## Hf5Zn3 in P4/mmm, neutral Zn vacancy (8-fold site), 32-atom cell, Hf-rich
PBEsol results
E$_f$: 1.11 eV

## Ag1 Y4 in I4/mmm
SevenNet-l3i5 (machine-learned potential) results
modulus of rigidity (Hill average): 18.14 GPa
VRH Young's modulus: 48.17 GPa
C$_{11}$: 70.50 GPa
C$_{12}$: 33.75 GPa
C$_{13}$: 37.50 GPa
C$_{33}$: 61.56 GPa

## Ga2 Ge1 In2 Te5 in Cm, substitutional Al on the Ga site (site 2 of 2), substitution level 1/6
PBEsol results
substitution energy E$_{sub}$: -0.21 eV

## Pd2 Sr2 Zn3 in C2/m, (110) surface, 11.4 Å slab
r2SCAN+D3(BJ)-ATM results
work function Φ: 2.67 eV

## Mn3 Nb1 Ti2 in P4/mmm, neutral Mn monovacancy (next to 8 Ti), simulation box of 24 atoms
r2SCAN+rVV10 results
remark: doubtful
density of states within about 0.4 eV of the Fermi energy: 0.793 states/eV per atom
degree of spin polarisation around E$_F$: -53.84 %
total spin moment per cell: 4.473 μB
maximum spin magnetic moment on a single atom: 2.985 μB

## C2 Hf8 N3 in C2/m, neutral Hf monovacancy (next to 2 C and 2 N), simulation box of 26 atoms
r2SCAN results
mean outward relaxation of the nearest neighbours around the defect: 0.048 Å
maximum displacement of a host atom from its unrelaxed position: 0.100 Å

## O8 P2 Sr1 Ti1 in C2/c, substitutional Cl on the O site (site 4 of 4), x_Cl = 6.25%
r2SCAN results
total spin moment per cell: 1 μB
maximum spin magnetic moment on a single atom: 0.620 μB

## Ge1 Ti3 in Cmcm, (110) surface, 10.0 Å slab
r2SCAN results
density of states within about 0.2 eV of the Fermi energy: 0.946 states/eV per atom

## Au4 La1 Y1, (101)-cut slab, around 10 Å in thickness
HSE06 results
remark: doubtful
density of states within about 0.2 eV of the Fermi energy: 0.392 states/eV per atom

## Fe4 S1 Sb4 Se3 in P1
PBEsol results
ΔH$_f$: -0.40 eV atom⁻¹

## Hf3 N8 Sc4 Zr1 in R$\bar{3}$m, substitutional C on the N site (next to 2 Hf, 3 Sc and 1 Zr), substitution level 1/16
SevenNet-0 (machine-learned potential) results
substitution energy E$_{sub}$: 1.86 eV

## tavorite LiFeSO$_4$F in P$\bar{1}$, neutral Fe monovacancy (site 1 of 2), simulation box of 32 atoms
HISS results
remark: doubtful
calculated largest gap near E$_F$: 1.789 eV

## Fe5 Sn1 in P$\bar{3}$m1, neutral Fe monovacancy (next to 11 Fe and 3 Sn), simulation box of 36 atoms
HSEsol results
density of states within about 0.4 eV of the Fermi energy: 0.304 states/eV per atom
degree of spin polarisation around E$_F$: -24.06 %
total spin moment per cell: 80.51 μB
maximum spin magnetic moment on a single atom: 3.162 μB

## MgPtPd4 in Cmmm, (100) surface, 3.9 Å film
HISS results
calculated energy band gap: 0.00 eV

## wurtzite InAs in P63mc, Nb substituting for In, 1 in 18
PBE0-1/3 results
calculated HOMO-LUMO energy gap ΔE$_{HL}$: 1.587 eV
maximum spin magnetic moment on a single atom: 1.418 μB

## Ba1 I2 Mg1 S2 Sr1 in I4mm
N12 results
orientationally averaged electronic relative permittivity ε$_r$,∞: 4.690
long-wavelength index of refraction (isotropic average): 2.166
refractive index difference n$_e$ − n$_o$: 0.025

## wurtzite MgTe, substitutional Fe on the Mg site, substitution level 1/24
r2SCAN+rVV10 results
total spin moment per cell: 4 μB
maximum spin magnetic moment on a single atom: 3.494 μB

## BaCF in C2/m, (010) surface, 4.3 Å film
PET-MAD-S 1.6 (machine-learned potential) results
specific surface energy: 0.51 J m-2

## Cr2 Mo3 N5 in P$\bar{6}$m2, neutral C at an interstitial site, simulation box of 40 atoms
r2SCAN+rVV10 results
density of states within about 0.4 eV of the Fermi energy: 0.618 states/eV per atom

## NiAl6 in R-3
HSE06 results
density of states within about 0.2 eV of the Fermi energy: 0.307 states/eV per atom

## HfTi2Sb in Cmcm, (001) surface, 5.9 Å film
PBEsol results
specific surface energy: 2.01 J m-2

## Al4 Ga1 N5 in I4/m
PET-OMat-S (machine-learned potential) results
remark: without LO-TO splitting
maximum zone-center phonon frequency (no LO-TO splitting): 676 cm^-1

## As1 In4 P3 in R3m, (11$\bar{2}$0) surface, 10.5 Å slab
r2SCAN+D4 results
ionization potential (IP): 5.31 eV

## Cr1 Ta5 in Cmmm
PBEsol results
volume per atom: 16.6 Å³/atom